InGaNAs (Pmn21) was studied in optPBE-vdW, where its V/N equals 19.7 Å³/atom.

Within HSE06, tetragonal perovskite barium plumbate is found to have a calculated E_g of 0.36 eV.

Within r²SCAN, intermetallic NbInPb (Cmcm) is found to have a calculated E_g of 0.00 eV.

Within rVV10, Na2PtI6 (sodium platinum iodide) (R-3) (+3% uniaxial strain along [11-20], other dimensions held) is found to have a lowest zone-center optical phonon frequency (negative if imaginary) of 34.93 1/cm.

intermetallic HfNbMo3 (R3m) was studied in r²SCAN, where its density equals 10.92 g/cc, its ⟨d_NN⟩ equals 2.737 angstrom, its a equals 4.523 angstrom, its lattice parameter c equals 14.40 angstrom and its mean bond length between the Hf site and its 14 nearest neighbours equals 2.996 angstrom.

molybdenum trifluoride (C2/m) was studied in r2SCAN+rVV10, where its formation enthalpy equals -2.48 eV per atom.

Ga2La4Si3Ge3 (C2) was studied in HSE06, where its calculated E_g equals 0.00 eV.

Within HSE06+D3(BJ), Zr3TiP2Se4 (Pm) is found to have a V/N of 20.1 Å³/atom.

ZnAg2SiSSe3 (Cm) (-1.6% biaxial strain in the (100) plane) was studied in rev-vdW-DF2, where its calculated E_g equals 0.47 eV.

Al4Ga2PNAs4 (Cm) was studied in GFN1-xTB (tight binding), where its V/N equals 20.2 Å³/atom.

BaBi2S6 (barium bismuth sulfide) (P-31m) was studied in PBEsol, where its B_0 equals 34 GPa.

intermetallic MgTaPt2 (P4/mmm) was studied in LDA, where its D(E) averaged from about 0.2 eV below to about 0.2 eV above E_F equals 0.345 states/eV per atom and its average electron speed at the Fermi level equals 6.914 10⁵ m/s.

intermetallic HfZrAl2 (Amm2) was studied in r²SCAN, where its formation enthalpy equals -0.49 eV per atom.

Na2TlInBr4 (sodium thallium indium bromide) (P2/m) was studied in HSE06, where its formation enthalpy equals -1.29 eV per atom.

Within HSE06, RhZn2Ga (P63/mmc) is found to have a V/N of 15.3 Å³/atom.

Within LDA, moganite (silicon dioxide) (+3% biaxial strain in the (100) plane) is found to have a calculated E_g of 5.62 eV. Experiment gives unstrained SiO2 (amorphous, fused silica) a band gap of 9.0 eV (298 K).